Calculated properties

| Formula | Space group | System | Theory | Result |
|---|---|---|---|---|
| Y2Cu7Al | P-4m2 | neutral Cu vacancy (site 2 of 5), 40-atom cell, from the pure elements | DFT (r2SCAN) | defect formation energy 0.9 eV |
| tetragonal AuTlS<sub>2</sub> | P4/mbm | (100) slab, slab thickness = 14.8 Å | vdW-DF3-opt2 | surface energy γ 0.3 J m⁻² |
| trigonal Ga<sub>4</sub>Al<sub>2</sub>PSb<sub>5</sub> | P3m1 | Ge atom occupying a Ga lattice site (Ge<sub>Ga</sub>) (site 4 of 4), sublattice concentration 1/12 | DFT (r2SCAN) | ΔE<sub>sub</sub> 1.3 eV |
| tetragonal Fe<sub>7</sub>Ir | I4/mmm | (100) slab, slab thickness = 10.1 Å | BEEF-vdW | electron work function 4.9 eV |